DFT results

crystal & space group & theory & remark & enthalpy of mixing ΔH$_{mix}$ from the Pm end members In$_{5}$Al$_{3}$As$_{2}$Sb$_{6}$ and In$_{5}$Al$_{3}$P$_{2}$Sb$_{6}$ [meV/atom] \\
\hline
In5Al3AsPSb6 & Pm & optB88-vdW & doubtful: it includes the strain energy of another functional's geometry & 1.249 \\